DFT results

We ran r2SCAN+rVV10 on ZnMe2 adsorbed on Si(100)-(2×1), with one H on each dimer atom (molecular adsorption, coverage 0.85 nm⁻²) (remark: not checked against measurements; at best metastable, as a reacted form is lower in r2SCAN+rVV10) and found that its adsorption energy (negative if bound) is -0.39 eV.
We ran RPBE//r2SCAN+rVV10 on the reaction 1/2 S2(g) → S(surface) on Mo(110) slab, initially bare, with S surface coverage of 10.7 atoms per square nanometre (0.84 nm² surface cell) (remark: r2SCAN+rVV10 missed its lab check) and found that its mean reaction energy (from zero up to this coverage) is -2.52 eV and its mean reaction energy (from 7.2 per nm² up to this coverage) is -1.33 eV.
When a 5-atom Rh cluster on TiN(111), with a full layer of O in the places of the next N (lowest form found, unreacted with the surface) is calculated with GGA-PBEsol (remark: the same calculation in r2SCAN+rVV10 missed its lab check; rests on an intact structure that is metastable against reacting with the surface; an idealized termination), the binding energy per atom against isolated adatoms (positive if bound) is 0.91 eV, the energy to detach one atom as an isolated adatom is 2.21 eV, the energy per atom relative to the bulk metal is 2.48 eV, the binding energy per atom against free atoms (positive if bound) is 4.19 eV and the energy to split into adsorbed clusters of 3 and 2 atoms is 3.37 eV.
When the reaction [C2H5O]* + Hf(NMe2)4 → NMe2* + [C2H5O]Hf(NMe2)3 (Hf(NMe2)4 = tetrakis(dimethylamido)hafnium) at a full inhibitor layer of ethanol (bound by EtOH + OH* → C2H5O* + H2O; 4.5 per nm²) on hydroxylated m-ZrO2(-111) with 4.5 bridging OH/nm² (at a gas pressure of 10 Pa, in a 1.33 nm² simulation cell) is calculated with transition-state theory on HSE06-D3(BJ)//r2SCAN+rVV10 (remark: not checked against measurements; from a constrained structure, not a true saddle; other bonds change too; with estimated vibrations), the log10 of the reverse rate constant in s⁻¹ (250 °C) is 6.2.
When the point defect Al_Hf in monoclinic hafnium(IV) oxide (P2_1/c) (net spin moment: 2 μB for charge +1, 1 μB for charge 0) is calculated with DD-r2SCAN (remark: the same atoms are lower as another defect; the host itself traps this carrier about as well), the transition level above valence band (+1/0) is 0.97 eV and the transition level below conduction band (+1/0) is 5.61 eV.
We ran r2SCAN + transition-state theory with a kT/h prefactor on a near-interface Si dangling-bond defect backed by one Si and two O in SiO2 on Si(111) (1.4 Å into the amorphous SiO2 from interface 1, total charge +1, reaction: Si-H + H on an anion → bare Si + H2) (remark: one path at one site in one model; the same calculation in HSE06 missed its lab check) and found that its log10 of the zero-point-corrected reverse rate per second (at 125 °C) is 6.8 and its log10 of the zero-point-corrected reverse rate per second (at 400 °C) is 9.5.
When an O atom (bonded to 1 In, 1 Ga and 2 Zn; 3.21 Å from the defect) at interstitial H (charge +1; as a hydroxyl; nearest metals Ga at 2.4 Å, Ga at 2.5 Å, Zn at 2.7 Å, Ga at 3.0 Å and Ga at 3.1 Å) in am-InGaZnO4 is calculated with r²SCAN (remark: such values missed their lab check; a learned potential made the glass), the quadrupole coupling C_Q of ¹⁷O is -3.03 MHz and the field-gradient asymmetry η is 0.75.
When the aqueous cleavage of the Si-O bond of Si(OH)3-OC2H5 (a cluster model of deposited SiO2) by acid hydrolysis with H3O⁺ (3 further explicit waters, etchant at 1 mol/L, associative path) is calculated with B3LYP-D4/C-PCM (remark: this method missed its lab check; probably too high, as the hydronium must stay beside the bond), the Gibbs energy rise at 25 °C (between the two points that set ωB97M-V's barrier) is 75.2 kJ/mol.
We ran HSE06 on r2SCAN geometries on a Ga atom (neighbours O at 1.91, 1.92, 1.94, 1.96 and 1.97 Å; nearest metal Ga at 3.15 Å; 4.36 Å from the defect) at an O vacancy (charge +1; the missing O was bonded to 4 Ga; nearest metals Ga at 1.9 Å, Ga at 2.2 Å, Ga at 2.3 Å, Ga at 2.4 Å and Ga at 3.5 Å) in amorphous In-Ga oxide (In:Ga = 1:5) (remark: not checked against measurements; a learned potential made the glass; it may ionize in a larger cell; this method's Ga and In couplings were 30 to 70% too small in two measured radicals; the isotropic part lacks core polarization; this form is never the stable one in HSE06) and found that its isotropic ⁶⁹Ga hyperfine coupling is 158 MHz, its principal ⁶⁹Ga hyperfine value (smallest in size) is 155 MHz, its principal ⁶⁹Ga hyperfine value (middle in size) is 156 MHz and its principal ⁶⁹Ga hyperfine value (largest in size) is 164 MHz.
When wurtzite AlN with Sc on 41.7% of the cation sites ((0001) film at 0% biaxial strain, one quasi-random Al28Sc20N48 cell, single domain) is calculated with r2SCAN+rVV10 (remark: not checked against measurements), the elastic constant C11 is 298 GPa, the elastic constant C12 is 153 GPa, the elastic constant C13 is 139 GPa, the elastic constant C33 is 168 GPa and the elastic constant C44 is 103 GPa.
We ran RPBE on rescaled rev-vdW-DF2 geometries on atomic C on the Al/Ni-terminated NiAl(110) surface (1.4 C atoms/nm², most stable site) (remark: the same calculation in rev-vdW-DF2 missed its lab check on pure metals) and found that its adsorption energy (C taken from gaseous CH4 minus 2 H2, negative if exothermic) is 2.40 eV.
We ran ωB97M-V/C-PCM//B3LYP-D4 on the aqueous cleavage of the Si-F bond of Si(OSiH3)3-F (a cluster model of fluorinated SiO2) by H3PO4 (3 added explicit waters, c(etchant) = 1 mol/L, along the associative path) (remark: this method missed its lab check) and found that its Gibbs energy barrier at 25 °C (largest rise from the reactants or any minimum reached first) is 78.6 kJ/mol and its log10 of the Eyring rate per bond in s⁻¹ (25 °C, 1 mol/L of etchant) is -1.0.
We ran harmonic transition-state theory on rev-vdW-DF2 on the reaction CCHCHC* → CHCHC* + C* on Ru(0001) (remark: this method missed its lab check on barriers) and found that its log10 of the forward rate constant in s⁻¹ (200 °C) is -0.4, its log10 of the forward rate constant in s⁻¹ (300 °C) is 1.9, its log10 of the forward rate constant in s⁻¹ (400 °C) is 3.6 and its log10 of the backward rate constant in s⁻¹ (300 °C, per site at unit coverages) is 3.9.
When an In atom (bonded to 5 O at 2.06 to 2.32 Å) in amorphous In-Ga-Zn-O (In:Ga:Zn = 1:3:2) (non-defective cell, melt-quench realization 1) is calculated with r2SCAN with semicore states (remark: such values missed their lab check, which had only other elements; a learned potential made the glass), the quadrupole coupling C_Q of ¹¹⁵In is 453 MHz.
We ran PBE0-D3(BJ) on gaseous GaH2(OMe) and found that its shortest Ga-H distance (centre to ligand) is 1.539 Å, its longest Ga-H distance (centre to ligand) is 1.549 Å, its Ga-O distance (centre to ligand) is 1.775 Å, its intrinsic atomic orbital charge on the central Ga is 0.75 e and its Bader charge on the central Ga is 1.38 e.
We ran r²SCAN on antipolar Pbca-Hf0.5Zr0.5O2 with 3.12% of the host cations replaced by manganese and 1.56% of the oxygen sites left vacant to compensate (zero pressure, one Zr16Hf15MnO63 SQS) (remark: not checked against measurements) and found that its shortest edge of the pseudocubic cell is 5.025 Å, its middle edge of the pseudocubic cell is 5.094 Å and its longest edge of the pseudocubic cell is 5.247 Å.
We ran RPBE ΔSCF on r2SCAN+rVV10 geometries on a Co atom (in C10H10Co2O4; bonded to 5 C and Co) of reacted dicobalt hexacarbonyl tert-butylacetylene (split into C10H10Co2O4 (on Ir), CO (on Ir and O) and CO2 (with O from the slab, with no bond to the surface)) on Ir(111), with a quarter layer of O in fcc hollows (2×2) (coverage 0.98 per nm²) (remark: not checked against measurements; other products may be lower; less sure for a transition metal in a compound) and found that its core-level Co 2p3/2 binding-energy shift (relative to Co bonded to 5 C and Co in gaseous CCTBA, after adding the adsorbate-free surface's work function) is -2.27 eV.
We ran HSE06 (partly with r2SCAN force constants) + T-matrix and Boltzmann transport on the point defect Fe_i in 4H-carborundum (4H polytype, +2 charge state, defect concentration 1×10²⁰ cm⁻³, free-carrier scattering neglected) (remark: the same calculation in r2SCAN missed its lab check on dopants that give free carriers; the defect's scattering is probably a little low) and found that its lattice thermal conductivity at 300 K (perpendicular to c) is 243 W/(m K) and its lattice thermal conductivity at 300 K (along c) is 212 W/(m K).
When the surface reaction C2H2(a) → CHC(a) + H(a) on the Si termination of TiSi(210) (unit cell axes b < c < a) is calculated with r2SCAN+rVV10//rev-vdW-DF2 (remark: not checked against measurements), the reaction energy (each species adsorbed separately) is 0.65 eV.
When the H-elimination step cyclo[C(O)CCHCHCHCHCHCH]* → cyclo[C(O)CCCHCHCHCHCH]* + H* on an Cu(111) slab is calculated with RPBE//rev-vdW-DF2 (remark: not checked against measurements), the reaction energy (each species adsorbed separately) is 0.60 eV.
When an O atom (bonded to 2 In and 2 Zn at 1.91 to 2.26 Å) in amorphous In-Ga-Zn-O (In:Ga:Zn = 2:1:2) (non-defective cell, melt-quench realization 3) is calculated with r²SCAN (remark: such values missed their lab check; a learned potential made the glass), the quadrupole coupling C_Q of ¹⁷O is 2.37 MHz and the field-gradient asymmetry η is 0.70.
When S substituting for Al at the coincidence interface of RuAl(110) with Si-terminated 3C-SiC(111) (area per solute 1.64 nm², supercell with 13:20 surface cells, rotation angle 16.1°, in-plane strains in SiC of 0.8% and -1.3%) is calculated with RPBE (remark: the same calculation in r2SCAN missed its lab check; an idealized interface, with no sites tried inside the SiC), the Rice-Wang change in the work of separation per solute atom (negative if embrittling) (solute on the RuAl fracture surface) is -0.46 eV.
When Li3Pb (Fm-3m) (relaxed using the r2SCAN functional) is calculated with GGA-PBEsol, the ballistic conductance per area (across the (001) plane) is 0.578 ×10¹⁵ S/m², the ballistic conductance per area (across the (110) plane) is 0.586 ×10¹⁵ S/m² and the ballistic conductance per area (across the (111) plane) is 0.591 ×10¹⁵ S/m².
When the gas-phase reaction Al(N(CH3)2)2(MeCp) → Al(cyclo[C(CH2)CHCHCHCH])(N(CH3)2) + HN(CH3)2 is calculated with rev-vdW-DF2//PBE0-D3(BJ) (remark: the same calculation in ωB97M-V missed its lab check on main-group barriers; the saddle lies below the separated products), the activation enthalpy at 298 K (one step) is 119.8 kJ/mol.